Computed values

Q: What does r²SCAN give for an ordered alloy with Li on 1 of 16 Mo sites in Mo in No. 229 (neutral Mo15Li cell of symmetry Pm-3m, in tension along [100], other stresses relaxed)?
A: The stored elastic energy at 13.9% elongation is 224.1 meV atom⁻¹, the stored elastic energy at 15% elongation is 250.9 meV atom⁻¹, the stored elastic energy at 16.2% elongation is 280.2 meV atom⁻¹ and the stored elastic energy at 17.5% elongation is 307.9 meV atom⁻¹.

Task: estimate the r²SCAN result for GeTe in No. 160 (polar rhombohedral structure, in compression along [0001], other stresses relaxed) (remark: past the first instability in r2SCAN).
Answer: strain energy at 20% compressive strain 137.9 meV atom⁻¹, strain energy at 22% compressive strain 164.6 meV atom⁻¹, strain energy at 24% compressive strain 193.0 meV atom⁻¹, strain energy at 26% compressive strain 224.1 meV atom⁻¹, strain energy at 28% compressive strain 257.7 meV atom⁻¹ and strain energy at 30% compressive strain 294.6 meV atom⁻¹

Task: estimate the r²SCAN result for RuAl in Pm-3m (in tension along [210], other stresses relaxed).
Answer: stored elastic energy at 1% elongation 1.1 meV atom⁻¹, stored elastic energy at 2.5% elongation 6.8 meV atom⁻¹, stored elastic energy at 5% elongation 26.1 meV atom⁻¹, stored elastic energy at 7.5% elongation 56.0 meV atom⁻¹, stored elastic energy at 10% elongation 95.0 meV atom⁻¹ and stored elastic energy at 12.5% elongation 141.5 meV atom⁻¹

Task: estimate the r²SCAN result for BP in No. 216 (in tension along [100], other stresses relaxed).
Answer: stored elastic energy at 1% elongation 1.2 meV atom⁻¹, stored elastic energy at 2.5% elongation 7.7 meV atom⁻¹, stored elastic energy at 5% elongation 30.3 meV atom⁻¹, stored elastic energy at 7.5% elongation 67.5 meV atom⁻¹, stored elastic energy at 10% elongation 118.4 meV atom⁻¹ and stored elastic energy at 12.5% elongation 182.2 meV atom⁻¹